{"formula": "3C-SiC", "sg": "F-43m", "xc": "PET-OMat, Reuss's bound at 300 K, on a structure that the potential relaxed and DFT didn't", "bulk elastic modulus [GPa]": 203, "experiment": "bulk modulus = 227 GPa (3C, Raman)"}
{"formula": "Cs2CrO4", "sg": "Pnma", "xc": "r²SCANh", "calculated band gap [eV]": 4.42}
{"formula": "rock-salt BaTe", "sg": "Fm-3m", "xc": "PBE+D3", "calculated band gap [eV]": 1.57}
{"formula": "WOF4", "sg": "P-1", "xc": "revPBE+D3", "remark": "D3 may have made this false", "unit-cell parameter a [Å]": 5.242, "b [Å]": 8.871, "lattice parameter c [Å]": 8.896, "unit cell angle ∠(b, c) [deg]": 112.25, "lattice angle β [deg]": 93.12, "γ [deg]": 93.41}
{"formula": "α-FeP4", "xc": "RPBE", "calculated band gap [eV]": 0.88, "experiment": "band gap = 0.32 eV (monoclinic, 300 K, thermal gap, twice the resistivity activation energy, resistivity vs temperature)"}
{"formula": "D019 Mn3Ge", "xc": "RPBE", "remark": "in its own antiferromagnetic order", "net magnetization [μB per atom]": 0.00, "experiment": "Mn3Ge (D0_22, I4/mmm): saturation moment per atom = 0.23 μB (298 K, composition Mn3.4Ge)"}
{"formula": "Li2EuGeS4", "sg": "I-42m", "xc": "DFT-PBE", "ΔHf [eV per atom]": -1.24}
{"formula": "Cs2HfF6", "sg": "P-3m1", "xc": "r²SCAN+D3", "calculated direct gap Eg^dir [eV]": 8.30}